Calculated properties

Crystal, Space group, System, Functional, Polar phonon's effective energy [meV]
S2Sb2Te, Pnma, "temperature: 900, bands: hse06, carriers: holes, doping: 19", phonons at Γ and the response to a field (r²SCAN+rVV10), 18
rhombohedral arsenic tritelluride, -, "temperature: 600, bands: hse06, carriers: electrons, doping: 19", phonons at Γ and the response to a field (r²SCAN+rVV10), 19